Calculated properties

Crystal & Symmetry & Case & Method & Result \\
\hline
Hf2CoNiGe4 & Pm & - & SevenNet-l3i5 (machine-learned potential) & volume 15.7 Å³ per atom \\
PtTa$_{2}$S$_{6}$ & C2/m & free-standing 2D crystal, 2 layers & rVV10 & electron work function 5.67 eV \\